## amorphous HfO2 with 6.7×10¹⁴ OH/cm², HfCl4 adsorbed on a full inhibitor layer of FC6H4NH2 (bound by FC6H4NH2 + OH* → C6H5NF* + H2O; 3.3 per nm²), simulation cell cross-section 1.19 nm²
optB88-vdW//r2SCAN+rVV10 results
remark: not checked against measurements; it binds more strongly between the inhibitors; one patch of a glass that a learned potential made
energy of molecular adsorption, with negative values meaning bound: -0.82 eV